Within r²SCAN, Y2Pt2Zn (space group Immm) is found to have a field gradient Vzz (Pt) of 34.1 ×10²¹ V/m² and a field gradient's asymmetry (Pt) of 0.46.

CoRhPt (space group I4mm, #107) was studied in r²SCAN, where its field gradient Vzz (Pt) equals 5.89 ×10²¹ V/m² and its field gradient's asymmetry (Pt) equals 0.00.